Computed values

crystal  system  theory  remark  mean length of the bonds involved in the stretch [angstrom]  Cartesian spring constant between the bonded atoms along the internuclear axis [eV/Å²]
α-cristobalite SiO2(101) surface with 4.9 single silanol groups per nm²  band of the C-C stretch of CH bonded to two C and Hf (the lower in wavenumber of 2 such; 2 modes per cell) at the reacting site after the step O-Hf(C5H5)2Cl* + H2O → O-Hf(C5H5)2(OH)* + HCl (earlier: HfCp2Cl2 binds at O-H and loses Cl as HCl), 1.6 nm² surface cell  r²SCAN+rVV10  the product may have lower forms  1.415  29.2